DFT results

Q: What does DFT (r2SCAN) give for a (101)-oriented tetragonal La3In4Ge surface (I4/mcm) (terminated by Ge over In)?
A: The work function is 3.59 eV.

Task: estimate the DFT (r2SCAN) result for a (001)-oriented tetragonal Sr2Pt4Ga3Al surface (P-4m2) (terminated by Sr over Pt).
Answer: work function 2.05 eV